Computed values

tetragonal LuSi2TaO8 (space group I-4m2)
functional: SevenNet-l3i5 (machine-learned potential)
formation energy per atom: -2.99 eV per atom

Li2Fe2PAs (space group P4mm), no spin
functional: DFT (PBE)
unit-cell parameter a: 3.740 Å
unit-cell parameter c: 5.990 Å
volumetric mass density: 4.588 g cm⁻³
average distance from each atom to its closest neighbor: 2.382 Å

Mg4GeSiO8 (space group P3m1), -1.6% uniaxial strain along [0001]
functional: DFT (PBEsol)
mh* (harmonic average over directions): 3.348 m_0
ΔE vs. the undeformed cell: 2.692 meV/atom
uniaxial stress (tension positive): -4.789 GPa

rhombohedral Cu2Br3 (space group R-3c)
functional: PBE+D4
near-Fermi-level density of states (DOS, window half-width ≈ 0.2 eV): 0.875 states/eV per atom
spin polarisation of the electronic states near the Fermi level: -29.46 %
largest local spin magnetic moment μ_spin: 0.223 μ_B

CaZnGeSb2 (space group P-6m2), on the lattice of CaZnGeAs2
functional: LAK
near-Fermi-level density of states (DOS, window half-width ≈ 0.2 eV): 0.321 states/eV per atom

rhombohedral TiCrC (space group R3m)
functional: DFT (PBEsol)
volumetric mass density: 5.605 g cm⁻³
average distance from each atom to its closest neighbor: 1.990 Å
unit-cell parameter a: 2.953 Å
unit-cell parameter c: 13.17 Å
average Cr-site bond length (3 nearest neighbors): 1.934 Å

orthorhombic KFe2Se3 (space group Cmcm)
functional: DFT (PBE)
theoretical band gap: 0.00 eV

monoclinic BiAl3O6 (space group Pm)
functional: rSCAN
theoretical band gap: 0.40 eV

trigonal AlGaSb2 (space group P3m1)
functional: DFT (PBEsol)
average volume per atom: 28.9 Å³ per atom

Sn4S4Te3Se, sheet, +4% biaxial strain in its plane
functional: DFT (PBEsol)
remark: doubtful
vacuum work function: 5.95 eV

antiperovskite CdCNi3
functional: MACE-MPA-0 (machine-learned potential)
softest optical mode frequency at q = 0 (negative if unstable): 113.9 cm^-1

monoclinic ScInO3 (space group Cm)
functional: SevenNet-l3i5 (machine-learned potential)
polycrystalline shear modulus in the Voigt-Reuss-Hill approximation: 39.02 GPa
E_VRH: 106.6 GPa
polycrystalline Poisson's ratio ν (Hill average): 0.366
aggregate compressional wave velocity VP: 5.911 km/s
polycrystalline transverse sound velocity: 2.718 km/s
elastic-constant Debye temperature TD: 387.1 K